First-principles data

With DFT-r2SCAN, we obtain for La2RhPdP2 in P-6m2 a CIELAB lightness L* of 66, a color coordinate a* of 15, a yellowness (b*) of -7 and a colour coordinate C* (CIELAB) of 16.
With DFT-r2SCAN, we obtain for YPd2O4 in I41/a a CIELAB lightness L* of 51, a color coordinate a* of -3, a yellowness (b*) of -15 and a colour coordinate C* (CIELAB) of 15.
With DFT-r2SCAN, we obtain for orthorhombic Ta3Nb2Ru in Imma a CIELAB lightness L* of 81, a color coordinate a* of -1, a yellowness (b*) of 2 and a colour coordinate C* (CIELAB) of 2.
With DFT-r2SCAN, we obtain for tetragonal TiNi4Al3 in P4/mmm a CIELAB lightness L* of 75, a color coordinate a* of -2, a yellowness (b*) of -2 and a colour coordinate C* (CIELAB) of 3.
With DFT-r2SCAN, we obtain for tetragonal SrNiAgGe in P4/nmm a CIELAB lightness L* of 78, a color coordinate a* of 1, a yellowness (b*) of 12 and a colour coordinate C* (CIELAB) of 12.
Calculations on orthorhombic Fe6NiIr in Cmmm with DFT-r2SCAN yield a CIELAB lightness L* of 79, a color coordinate a* of 0.00, a yellowness (b*) of 3 and a colour coordinate C* (CIELAB) of 3.
Calculations on tetragonal Sr4YbF10 in I4/mmm with DFT-r2SCAN yield a CIELAB lightness L* of 21, a color coordinate a* of 6, a yellowness (b*) of -3 and a colour coordinate C* (CIELAB) of 7.
With DFT-r2SCAN, we obtain for HfZrIr in Pnma a CIELAB lightness L* of 75, a color coordinate a* of -1, a yellowness (b*) of 6 and a colour coordinate C* (CIELAB) of 6.
Calculations on rhombohedral Y2GeSe in R-3m with r²SCAN+rVV10 yield a CIELAB lightness L* of 65, a color coordinate a* of 4, a yellowness (b*) of 1 and a colour coordinate C* (CIELAB) of 4.
With DFT-r2SCAN, we obtain for Ni3PdGa3Al in R3 a CIELAB lightness L* of 78, a color coordinate a* of -3, a yellowness (b*) of 3 and a colour coordinate C* (CIELAB) of 4.
Calculations on tetragonal Ba2Au4InGa3 in P-4m2 with DFT-r2SCAN yield a CIELAB lightness L* of 86, a color coordinate a* of 1, a yellowness (b*) of 3 and a colour coordinate C* (CIELAB) of 3.
With DFT-r2SCAN, we obtain for rhombohedral Y2Co3Ni in R-3m a CIELAB lightness L* of 79, a color coordinate a* of 1, a yellowness (b*) of -1 and a colour coordinate C* (CIELAB) of 1.
With DFT-r2SCAN, we obtain for tetragonal SrRh4Sn6 in I-42m a CIELAB lightness L* of 78, a color coordinate a* of 1, a yellowness (b*) of 0.00 and a colour coordinate C* (CIELAB) of 1.
Calculations on orthorhombic RhPt3Ga2 in Pmc2_1 with DFT-r2SCAN yield a CIELAB lightness L* of 81, a color coordinate a* of 2, a yellowness (b*) of 5 and a colour coordinate C* (CIELAB) of 5.
Calculations on orthorhombic Y2NiAl2 in Immm with DFT-r2SCAN yield a CIELAB lightness L* of 76, a color coordinate a* of -2, a yellowness (b*) of 6 and a colour coordinate C* (CIELAB) of 6.
Calculations on monoclinic In3BiSe in P2_1/m with r²SCAN+rVV10 yield a CIELAB lightness L* of 78, a color coordinate a* of -1, a yellowness (b*) of -2 and a colour coordinate C* (CIELAB) of 2.
Calculations on Rh5Be6Zn in Immm with DFT-r2SCAN yield a CIELAB lightness L* of 77, a color coordinate a* of 0.00, a yellowness (b*) of -1 and a colour coordinate C* (CIELAB) of 1.
Calculations on trigonal CaCu8Zn3 in P3m1 with DFT-r2SCAN yield a CIELAB lightness L* of 86, a color coordinate a* of 3, a yellowness (b*) of 5 and a colour coordinate C* (CIELAB) of 6.
Calculations on hexagonal Y3Mg3PdAg2 in P-62m with DFT-r2SCAN yield a CIELAB lightness L* of 84, a color coordinate a* of -3, a yellowness (b*) of 15 and a colour coordinate C* (CIELAB) of 15.
Calculations on tetragonal Mg3Ga in I4/mmm with DFT-r2SCAN yield a CIELAB lightness L* of 94, a color coordinate a* of 0.00, a yellowness (b*) of 1 and a colour coordinate C* (CIELAB) of 1.
With DFT-r2SCAN, we obtain for Y2RuSn2 in C2/m a CIELAB lightness L* of 74, a color coordinate a* of 2, a yellowness (b*) of 5 and a colour coordinate C* (CIELAB) of 6.
Calculations on cubic BaPt3P3 in Pm-3n with DFT-r2SCAN yield a CIELAB lightness L* of 86, a color coordinate a* of -6, a yellowness (b*) of 7 and a colour coordinate C* (CIELAB) of 9.
With DFT-r2SCAN, we obtain for MgAg6Al2 in P42/mnm a CIELAB lightness L* of 86, a color coordinate a* of -2, a yellowness (b*) of 1 and a colour coordinate C* (CIELAB) of 2.
With DFT-r2SCAN, we obtain for trigonal Co2GaGe2 in P-3m1 a CIELAB lightness L* of 74, a color coordinate a* of 1, a yellowness (b*) of 5 and a colour coordinate C* (CIELAB) of 5.
With DFT-r2SCAN, we obtain for hexagonal Ti3Mn3SiAs2 in P-62m a CIELAB lightness L* of 78, a color coordinate a* of 4, a yellowness (b*) of 7 and a colour coordinate C* (CIELAB) of 8.
With DFT-r2SCAN, we obtain for tetragonal Ba2CoPdN in P4/mmm a CIELAB lightness L* of 73, a color coordinate a* of 2, a yellowness (b*) of 0.00 and a colour coordinate C* (CIELAB) of 2.
With DFT-r2SCAN, we obtain for monoclinic Mg3Pd2Pt2 in C2/m a CIELAB lightness L* of 80, a color coordinate a* of 1, a yellowness (b*) of 5 and a colour coordinate C* (CIELAB) of 5.
With DFT-r2SCAN, we obtain for orthorhombic Ca3Zn8Ga3 in Immm a CIELAB lightness L* of 87, a color coordinate a* of -1, a yellowness (b*) of 0.00 and a colour coordinate C* (CIELAB) of 1.
With DFT-r2SCAN, we obtain for monoclinic La3Pt2P4 in C2/m a CIELAB lightness L* of 69, a color coordinate a* of 3, a yellowness (b*) of 1 and a colour coordinate C* (CIELAB) of 3.
Calculations on tetragonal CrPt8 in I4/mmm with DFT-r2SCAN yield a CIELAB lightness L* of 87, a color coordinate a* of 0.00, a yellowness (b*) of 4 and a colour coordinate C* (CIELAB) of 4.
With DFT-r2SCAN, we obtain for tetragonal Ba2Ir3AuSn4 in P-4m2 a CIELAB lightness L* of 80, a color coordinate a* of -2, a yellowness (b*) of 12 and a colour coordinate C* (CIELAB) of 12.
With DFT-r2SCAN, we obtain for hexagonal Y3Ir2PtSn3 in P-62m a CIELAB lightness L* of 74, a color coordinate a* of 3, a yellowness (b*) of -1 and a colour coordinate C* (CIELAB) of 3.